DFT results

compound & space group & method & absorption cross section per particle volume (C_abs/V) for a small sphere immersed in water, 400 to 700 nm [μm²/μm³] & absorption cross section per particle volume (C_abs/V) for a small sphere immersed in water, 700 to 1350 nm [μm²/μm³] \\
\hline
Ca3YB24 & Cmmm & r2SCAN & 3.1 & 13 \\